First-principles data

Q: What does r2SCAN+rVV10 give for a free-standing (111) film of 5 cation layers cut from cubic P-43m ZrO2 (at +3% biaxial strain, bare, held to its symmetry) (remark: not checked against measurements)?
A: The energy of the bulk counterpart under the same strain above the strain-free bulk P21/c phase is 137.4 meV per cation.

Task: estimate the r2SCAN + Boltzmann transport with a constant mean free path result for tetragonal LaC2 [I4/mmm] (at the r2SCAN equilibrium geometry) (remark: not checked against measurements).
Answer: orbital MR (B ⊥ I, Bλ = 100 T nm, three-axis average) 0.90 %, orbital MR (B ⊥ I, Bλ = 1000 T nm, three-axis average) 15 %, longitudinal orbital MR ratio [ρ(B) − ρ(0)]/ρ(0) at Bℓ = 100 T nm, three-axis mean 0.15 % and longitudinal orbital MR ratio [ρ(B) − ρ(0)]/ρ(0) at Bℓ = 1000 T nm, three-axis mean 3.3 %

Q: What does rev-vdW-DF2//r2SCAN+rVV10 give for the reaction HF(g) → HF(surface, split or whole) on initially bare bixbyite In2O3(111), after adsorbing 6.8 HF per nm² (1.78 nm² cell) (remark: not checked against measurements; a rebuilt layer, which a real surface needn't reach)?
A: The mean ΔE_rxn from zero up to this coverage is -1.28 eV and the mean ΔE_rxn from 5.1 nm⁻² up to this coverage is -1.22 eV.

Task: estimate the r2SCAN+rVV10 result for the reaction SnCl4(g) + H* → SnCl3* + HCl(g) (exchange with a surface group; the two bonds swap partners) at a surface Si atom that is rebonded to a step on H-covered Si(001)-2×1 with rebonded SB steps (in-plane supercell area 4.73 nm²) (remark: not checked against measurements).
Answer: reactant adsorption energy (negative if bound) -0.47 eV and reaction energy from separated reactants to separated products -0.34 eV

Task: estimate the LAK on r2SCAN geometries result for 3C-SiC (space group F-43m) doped with 1.8×10²¹ cm⁻³ Ga occupying 3.7% of the Si sites (neutral dopants arranged periodically, fixed undoped r2SCAN cell, without spin-orbit interaction) (remark: the same calculation in HSE06 missed its lab check).
Answer: optical effective mass of holes m*_opt 0.790 m0 and bare plasma energy 1.77 eV

Task: estimate the HSE06 on r2SCAN+rVV10 geometries result for a substrate-free Hf0.5Zr0.5O2 film 2 cation layers thick, cut parallel to the (110) plane of the tetragonal P42/nmc crystal (hkl relative to a 3.6 Å × 3.6 Å × 5.2 Å cell, alternating Hf and Zr cation planes, each surface covered with 2 H2O per 26 Å² cell) (remark: not checked against measurements; the bare film was held to its symmetry; sensitive to the arrangement of H).
Answer: IP − IP_bare (each from the bulk valence band edge and averaged over both faces) -2.91 eV

Task: estimate the rev-vdW-DF2 result for RhCl(CO)2 on Cl-precovered Rh(111) (6.0 Cl/nm²) (slab cell with a surface area of 1.01 nm²) (remark: this method missed its lab check on clean surfaces; an adsorbed state may be short-lived).
Answer: adsorption energy ΔE_ads (exothermic negative) -2.32 eV and E_ads − E_ads(clean surface), positive if weaker 1.26 eV

Task: estimate the r²SCAN result for Pd in the symmetric tilt Σ3(112)/[1-10] GB of fcc Cu (one segregated atom for every 0.63 nm² of boundary) (remark: only its sign was checked against measurements).
Answer: Rice-Wang ΔW_sep per solute, most favorable free-surface site on either side of the fracture (< 0 embrittling) 0.00 eV and segregation-induced change in ideal work of fracture per unit area, solute at its most stable site on either fracture surface 0.00 J/m²